Computed values

CoNi2Pd in R-3m by PBEsol -> ΔEf 0.06 eV per atom